Calculated properties

Q: What does TASK give for an O vacancy with added NH near the interface of amorphous SiO2 on amorphous InGaZnO4 (2.2 Å into the amorphous InGaZnO4 from interface 1) (remark: one site in one model; shallow levels aren't counted; the passivant doesn't stay bonded at the defect; a nearby site is lower; a lower state of another sort isn't counted; includes a wider rearrangement of the stack; a more oxidized form may be more stable)?
A: The stable charge state at the VBM of amorphous InGaZnO4 is 6 e and the stable charge state at the CBM of amorphous InGaZnO4 is 0.00 e.